compound  case  functional  remark  ²H C_Q [MHz]  electric field gradient asymmetry parameter
amorphous Ga-Zn oxide (Ga:Zn = 5:1)  H atom (of a hydroxyl; nearest O at 0.988 and 2.84 Å; its O has Ga at 1.87 Å (which has 4 O), Ga at 1.91 Å (4 O); H at 1.53 Å) at two interstitial H from a split H2 (charge 0; as one H on metal and a hydroxyl; the metals nearest to either H are Ga at 1.6 Å, Ga at 2.4 Å, Ga at 2.5 Å, Zn at 2.8 Å and Ga at 3.0 Å)  LAK on r2SCAN geometries  such values missed their lab check, which had only other elements; a learned potential made the glass  0.232  0.12
amorphous In-Ga-Zn oxide (In:Ga:Zn = 4:1:1)  H atom (neighbours In at 1.75 Å (which has 4 O), In at 2.19 Å (3 O); nearest O at 2.45 and 2.54 Å) at an O vacancy holding one H (charge -1; as H on metal; the missing O was bonded to 4 In; nearest metals In at 1.6 Å, In at 2.0 Å, In at 2.3 Å, In at 2.7 Å and In at 3.8 Å)  r2SCAN  such values missed their lab check, which had only other elements; a learned potential made the glass; it may ionize in a larger cell; metals trap two of the electrons, and in HSE06 such forms are almost never as stable as charge +1  0.062  0.17
amorphous phase of In-Ga-Zn-O with 5:1:3 cation stoichiometry  H atom (neighbours In at 1.86 Å (which has 5 O), Zn at 1.97 Å (3 O); nearest O at 2.82 and 2.92 Å) at an O vacancy holding two H (charge +2; as one H on metal and a hydroxyl; the missing O was bonded to 2 In and 2 Zn; nearest metals In at 1.9 Å, Zn at 2.1 Å, Zn at 2.2 Å, In at 2.6 Å and Zn at 3.7 Å)  LAK on r2SCAN geometries  such values missed their lab check, which had only other elements; a learned potential made the glass  0.050  0.10
amorphous phase of In-Ga-Zn-O with 2:3:1 cation stoichiometry  H atom (of a hydroxyl; nearest O at 0.978 and 1.96 Å; its O has Ga at 2.03 Å (which has 5 O), Ga at 2.05 Å (6 O), Ga at 2.28 Å (6 O)) at interstitial H (charge +1; as a hydroxyl; nearest metals Ga at 2.4 Å, Ga at 2.5 Å, In at 2.7 Å, Ga at 2.9 Å and Ga at 3.0 Å)  LAK on r2SCAN geometries  such values missed their lab check, which had only other elements; a learned potential made the glass  0.252  0.09
amorphous oxide of In and Ga in the atomic ratio 3:1  H atom (of a hydroxyl; nearest O at 0.977 and 1.99 Å; its O has Ga at 1.85 Å (which has 4 O), In at 2.27 Å (6 O), In at 2.40 Å (6 O)) at interstitial H (charge -1; as a hydroxyl; nearest metals Ga at 2.3 Å, In at 2.6 Å, In at 2.8 Å, Ga at 3.0 Å and In at 3.3 Å)  HSE06 on r2SCAN geometries  such values missed their lab check, which had only other elements; a learned potential made the glass; the structure isn't a minimum in HSE06; it may ionize in a larger cell; metals trap two of the electrons, and in HSE06 such forms are almost never as stable as charge +1; includes a lasting rearrangement of the glass  0.262  0.08
amorphous Ga2O3  H atom (neighbours Ga at 1.60 Å (which has 3 O), Ga at 1.74 Å (4 O); nearest O at 2.27 and 2.65 Å) at an O vacancy holding two H (charge +2; as one H on metal and a hydroxyl; the missing O was bonded to 3 Ga; nearest metals Ga at 1.8 Å, Ga at 1.9 Å, Ga at 2.3 Å, Ga at 3.0 Å and Ga at 3.7 Å)  r2SCAN  such values missed their lab check, which had only other elements; a learned potential made the glass  0.098  0.23
amorphous oxide of In and Zn in the atomic ratio 2:1  H atom (neighbours Zn at 1.62 Å (which has 3 O), Zn at 1.67 Å (3 O); nearest O at 2.57 and 2.75 Å) at an O vacancy holding one H (charge -1; as H on metal; the missing O was bonded to 2 In and 2 Zn; nearest metals Zn at 2.1 Å, Zn at 2.2 Å, In at 2.5 Å, In at 2.5 Å and In at 3.2 Å)  LAK on r2SCAN geometries  such values missed their lab check, which had only other elements; a learned potential made the glass; the structure isn't a minimum in HSE06; it may ionize in a larger cell; metals trap two of the electrons, and in HSE06 such forms are almost never as stable as charge +1; includes a lasting rearrangement of the glass  0.056  0.78
amorphous phase of In-Ga-Zn-O with 2:1:3 cation stoichiometry  H atom (neighbours Zn at 1.75 Å (which has 3 O), In at 1.88 Å (4 O); nearest O at 2.90 and 2.90 Å) at interstitial H (charge -1; as H on metal; nearest metals Zn at 1.7 Å, In at 1.9 Å, Zn at 2.9 Å, Zn at 3.4 Å and Ga at 3.5 Å)  LAK on r2SCAN geometries  such values missed their lab check, which had only other elements; a learned potential made the glass; usually not the lowest form at this charge; includes a lasting rearrangement of the glass  0.062  0.21
amorphous oxide of In and Ga in the atomic ratio 1:2  H atom (neighbours In at 1.85 Å (which has 5 O), In at 1.97 Å (6 O); nearest O at 2.45 and 2.48 Å) at interstitial H (charge -1; as H on metal; nearest metals In at 1.8 Å, In at 2.0 Å, Ga at 2.7 Å, Ga at 2.9 Å and Ga at 3.0 Å)  LAK on r2SCAN geometries  such values missed their lab check, which had only other elements; a learned potential made the glass; usually not the lowest form at this charge  0.045  0.56
amorphous oxide of In and Ga in the atomic ratio 1:5  H atom (neighbours Ga at 1.62 Å (which has 3 O), Ga at 1.80 Å (4 O); nearest O at 2.56 and 2.76 Å) at an O vacancy holding one H (charge -1; as H on metal; the missing O was bonded to 3 Ga; nearest metals Ga at 1.8 Å, Ga at 1.8 Å, Ga at 2.6 Å, Ga at 3.4 Å and Ga at 3.5 Å)  r2SCAN  such values missed their lab check, which had only other elements; a learned potential made the glass; metals trap two of the electrons, and in HSE06 such forms are almost never as stable as charge +1; includes a lasting rearrangement of the glass  0.100  0.03
amorphous Ga-Zn oxide (Ga:Zn = 1:5)  H atom (neighbours Ga at 1.71 Å (which has 3 O), Zn at 1.83 Å (3 O), Zn at 2.23 Å (4 O); nearest O at 2.40 and 2.59 Å) at an O vacancy holding one H (charge -1; as H on metal; the missing O was bonded to 2 Ga and 1 Zn; nearest metals Ga at 1.4 Å, Ga at 1.6 Å, Zn at 1.7 Å, Zn at 3.2 Å and Zn at 3.3 Å)  r2SCAN  such values missed their lab check, which had only other elements; a learned potential made the glass; it may ionize in a larger cell; metals trap two of the electrons, and in HSE06 such forms are almost never as stable as charge +1  0.033  0.57
amorphous Ga-Zn oxide (Ga:Zn = 2:1)  H atom (neighbours Ga at 1.68 Å (which has 3 O), Ga at 1.75 Å (4 O); nearest O at 2.67 and 2.71 Å) at an O vacancy holding two H (charge +2; as one H on metal and a hydroxyl; the missing O was bonded to 2 Ga and 1 Zn; nearest metals Ga at 1.8 Å, Ga at 1.9 Å, Zn at 3.2 Å, Ga at 3.4 Å and Ga at 3.5 Å)  LAK on r2SCAN geometries  such values missed their lab check, which had only other elements; a learned potential made the glass  0.088  0.10
amorphous In-Ga-Zn oxide (In:Ga:Zn = 3:1:1)  H atom (neighbours In at 1.97 Å (which has 5 O), In at 2.05 Å (5 O); nearest O at 2.55 and 2.66 Å) at an O vacancy holding one H (charge +1; as H on metal; the missing O was bonded to 3 In; nearest metals In at 2.0 Å, In at 2.1 Å, In at 2.3 Å, Zn at 2.8 Å and Ga at 3.3 Å)  r2SCAN  such values missed their lab check, which had only other elements; a learned potential made the glass; includes a lasting rearrangement of the glass  0.048  0.06
amorphous oxide of In and Ga in the atomic ratio 1:1  H atom (of a hydroxyl; nearest O at 0.976 and 2.20 Å; its O has In at 2.16 Å (which has 5 O), In at 2.36 Å (6 O)) at interstitial H (charge +1; as a hydroxyl; nearest metals In at 2.6 Å, In at 2.6 Å, In at 3.0 Å, In at 3.4 Å and In at 3.4 Å)  HSE06 on r2SCAN geometries  such values missed their lab check, which had only other elements; a learned potential made the glass  0.272  0.06
amorphous oxide of In and Zn in the atomic ratio 5:1  H atom (neighbours In at 1.81 Å (which has 5 O), In at 2.13 Å (5 O); nearest O at 2.38 and 2.55 Å) at interstitial H (charge -1; as H on metal; nearest metals In at 1.8 Å, In at 2.1 Å, In at 2.8 Å, In at 3.1 Å and In at 3.2 Å)  HSE06 on r2SCAN geometries  such values missed their lab check, which had only other elements; a learned potential made the glass; usually not the lowest form at this charge  0.058  0.15
amorphous-phase In₂O₃  H atom (neighbours In at 1.74 Å (which has 4 O); nearest O at 2.33 and 2.60 Å; H at 1.64 Å) at two interstitial H from a split H2 (charge 0; as one H on metal and a hydroxyl; the metals nearest to either H are In at 1.7 Å, In at 2.7 Å, In at 2.8 Å, In at 2.9 Å and In at 3.2 Å)  HSE06 on r2SCAN geometries  such values missed their lab check, which had only other elements; a learned potential made the glass; includes a lasting rearrangement of the glass  0.061  0.13
amorphous In-Ga oxide (In:Ga = 2:1)  H atom (of a hydroxyl; nearest O at 0.972 and 2.20 Å; its O has In at 2.12 Å (which has 6 O), Ga at 2.17 Å (6 O), In at 2.52 Å (4 O)) at interstitial H (charge -1; as a hydroxyl; nearest metals In at 2.5 Å, Ga at 2.7 Å, In at 2.8 Å, In at 2.8 Å and Ga at 2.9 Å)  LAK on r2SCAN geometries  such values missed their lab check, which had only other elements; a learned potential made the glass; it may ionize in a larger cell; metals trap two of the electrons, and in HSE06 such forms are almost never as stable as charge +1; includes a lasting rearrangement of the glass  0.280  0.03
amorphous In-Zn oxide (In:Zn = 1:2)  H atom (neighbours Zn at 1.76 Å (which has 3 O), Zn at 1.94 Å (3 O), In at 2.10 Å (5 O); nearest O at 2.68 and 2.69 Å) at an O vacancy holding two H (charge +2; as one H on metal and a hydroxyl; the missing O was bonded to 1 In and 3 Zn; nearest metals Zn at 1.9 Å, Zn at 2.0 Å, In at 2.2 Å, Zn at 2.2 Å and Zn at 2.8 Å)  LAK on r2SCAN geometries  such values missed their lab check, which had only other elements; a learned potential made the glass  0.032  0.86
amorphous phase of In-Ga-Zn-O with 1:4:1 cation stoichiometry  H atom (of a hydroxyl; nearest O at 0.981 and 1.96 Å; its O has Ga at 1.84 Å (which has 4 O), Zn at 2.05 Å (4 O)) at interstitial H (charge +1; as a hydroxyl; nearest metals Ga at 2.4 Å, Zn at 2.5 Å, Ga at 3.1 Å, Ga at 3.2 Å and Ga at 3.3 Å)  LAK on r2SCAN geometries  such values missed their lab check, which had only other elements; a learned potential made the glass; includes a lasting rearrangement of the glass  0.245  0.11
amorphous phase of In-Ga-Zn-O with 1:3:6 cation stoichiometry  H atom (neighbours Zn at 1.62 Å (which has 3 O), In at 1.94 Å (5 O); nearest O at 2.62 and 2.68 Å) at an O vacancy holding one H (charge -1; as H on metal; the missing O was bonded to 3 In and 1 Zn; nearest metals In at 2.1 Å, Zn at 2.3 Å, In at 2.4 Å, In at 2.4 Å and In at 3.1 Å)  HSE06 on r2SCAN geometries  such values missed their lab check, which had only other elements; a learned potential made the glass; it may ionize in a larger cell; metals trap two of the electrons, and in HSE06 such forms are almost never as stable as charge +1  0.064  0.31
amorphous oxide of In and Zn in the atomic ratio 1:1  H atom (of a hydroxyl; nearest O at 0.974 and 2.02 Å; its O has Zn at 2.04 Å (which has 4 O), Zn at 2.11 Å (5 O), Zn at 2.14 Å (4 O)) at interstitial H (charge -1; as a hydroxyl; nearest metals Zn at 2.4 Å, Zn at 2.5 Å, Zn at 2.6 Å, Zn at 2.8 Å and In at 3.3 Å)  HSE06 on r2SCAN geometries  such values missed their lab check, which had only other elements; a learned potential made the glass; it may ionize in a larger cell; metals trap two of the electrons, and in HSE06 such forms are almost never as stable as charge +1  0.273  0.04
amorphous phase of In-Ga-Zn-O with 5:1:6 cation stoichiometry  H atom (of a hydroxyl; nearest O at 0.973 and 2.23 Å; its O has In at 2.17 Å (which has 5 O), Zn at 2.25 Å (5 O), In at 2.37 Å (5 O)) at an O vacancy holding two H (charge +2; as one H on metal and a hydroxyl; the missing O was bonded to 1 In and 2 Zn; nearest metals Zn at 1.9 Å, Zn at 2.0 Å, In at 2.2 Å, Zn at 2.7 Å and Zn at 3.1 Å)  r2SCAN  such values missed their lab check, which had only other elements; a learned potential made the glass  0.277  0.06
amorphous oxide of Ga and Zn in the atomic ratio 1:1  H atom (of a hydroxyl; nearest O at 0.974 and 2.02 Å; its O has Ga at 1.92 Å (which has 4 O), Ga at 1.95 Å (4 O)) at an O vacancy holding two H (charge +2; as one H on metal and a hydroxyl; the missing O was bonded to 2 Ga and 1 Zn; nearest metals Ga at 1.9 Å, Ga at 1.9 Å, Ga at 3.5 Å, Zn at 3.8 Å and Ga at 3.8 Å)  HSE06 on r2SCAN geometries  such values missed their lab check, which had only other elements; a learned potential made the glass; includes a lasting rearrangement of the glass  0.266  0.10
amorphous phase of In-Ga-Zn-O with 3:1:2 cation stoichiometry  H atom (neighbours In at 1.90 Å (which has 5 O), In at 1.95 Å (5 O); nearest O at 2.47 and 2.50 Å) at interstitial H (charge -1; as H on metal; nearest metals In at 1.9 Å, In at 2.0 Å, Zn at 2.3 Å, Zn at 2.8 Å and In at 3.2 Å)  r2SCAN  such values missed their lab check, which had only other elements; a learned potential made the glass; usually not the lowest form at this charge; the sign means little, as η is near 1  -0.035  0.92